Simulation summary

Formula & Symmetry & Method & Mean V-site bond distance (CN = 4) [Å] \\
\hline
V2TaC2 & C2/c & r2SCAN meta-GGA & 2.053 \\
La2V2C3 & C2/m, No. 12 & r2SCAN meta-GGA & 2.000 \\